{"compound": "In2GaAlS6", "space_group": "P-6m2", "method": "PBEsol", "volume per atom [Å^3/atom]": 20.6}
{"compound": "trigonal WMoSe4", "space_group": "P-3m1", "system": "1.5 GPa", "method": "GFN1-xTB (tight binding)", "volume per atom [Å^3/atom]": 18.8}